Computed values

r2SCAN run on Pt4Sn3SiS4 (P1) finished: hole mass (harmonic mean over directions) = 0.405 m_e, highest zone-centre vibration of the computed cell = 360.8 cm⁻¹, energy of mixing from PtSiS and PtSnS in the Pca21 structure = 31.13 meV/atom
r2SCAN run on chalcopyrite CdSnP2, strained +4.5% in shear between [110] and [001] (remark: without LO-TO splitting) finished: top optical phonon = 346 cm-1
r2SCAN run on cubic Mo (Pm-3n) finished: phonon-limited resistivity at 300 K = 21 μΩ cm; vs expt.: Mo (Im-3m): resistivity = 5.2 μΩ cm (293 K)
PET-OMat-S+D3(BJ) (machine-learned potential) run on monoclinic Hg2Zn4TeSSe4 (C2) finished: shear modulus (Hill average) = 21.42 GPa, Young's modulus (Hill average) = 56.96 GPa, highest zone-centre vibration of the computed cell = 293.2 cm⁻¹, energy of mixing from HgZn2SSe2 and HgZn2TeSe2 in the Imm2 structure = 0.143 meV/atom, Poisson's ratio (Hill average) = 0.330, longitudinal speed of sound in a polycrystal = 3.664 km/s
HSE06 run on BaSrCu2Si2 (P-3m1) finished: theoretical band gap = 0.0 eV
PBEsol run on Ta3Zn (Pm-3n) finished: bulk modulus = 191 GPa
SCAN run on NbP2 (C2/m) (remark: doubtful: it includes the strain energy of another functional's geometry) finished: energy of formation = -0.8 eV/atom
HSE06 run on monoclinic Cs2NiPdCoS4 (C2/m) finished: energy of formation = -1.0 eV/atom
HISS run on MoSi2 (P4/mmm), on the lattice of MoAl2 finished: theoretical band gap = 0.0 eV
PBEsol+DMFT run on Hf2PdSb3 (P-4m2) finished: largest lasting moment of a d shell in the paramagnet = 0.013 μB, largest instantaneous moment of a d shell = 0.761 μB, mass enhancement of the quasiparticles = 1.007
PBEsol run on orthorhombic Zr2AuB2 (Cmmm), in the Ti2AuB2 lattice finished: phonon-limited resistivity at 300 K = 14 μΩ cm
HISS run on trigonal GaB2As3 (P3m1) finished: theoretical band gap = 1.1 eV
PBEsol run on tetragonal Ga2AlBN4 (P-42m) finished: elastic constant C13 = 167.4 GPa, elastic constant C33 = 332.0 GPa, elastic constant C44 = 188.2 GPa, Poisson's ratio (Hill average) = 0.242, Vickers hardness (empirical estimate) = 21.25 GPa, longitudinal speed of sound in a polycrystal = 9.046 km/s
PBEsol run on tetragonal Be2CuAlS4 (I-42m) finished: mean electron mass = 0.42 m_e
RS-DDH run on zinc-blende AlSb, +1% strain applied along the [110] axis finished: theoretical band gap = 1.6 eV; vs expt.: unstrained AlSb (F-43m): band gap = 1.62 eV (300 K)
r2SCAN run on orthorhombic Rb2Cu2OSe (Amm2) finished: theoretical smallest direct gap = 1.348 eV